Computed values

HSEsol predicts that LiAg$_{3}$Cu$_{4}$Al$_{8}$Te$_{16}$ (space group I-4, #82) has a calculated band gap with SOC of 2.02 eV, a mass per unit volume of 5.24 g/cm3 and an energy above the lowest-energy combination of other phases of 6 meV per atom.

r2SCAN+rVV10 predicts that a neutral S vacancy in chalcopyrite AgAlS2 (space group I-42d) (S-rich) has an energy of formation of 3.1 eV.

RPBE predicts that vysotskite (palladium(II) sulfide) (space group P4$_{2}$/m, #84) (remark: +3.20 eV and +2.84 eV on other faces) has an energy of carbon adsorption with the revised Perdew–Burke–Ernzerhof (RPBE) functional of 3.12 eV.

r²SCAN predicts that ordered K$_{0.5}$Na$_{0.5}$BiTi$_{2}$O$_{6}$ (space group R3, #146) has a net magnetization of 0.0 μB/atom.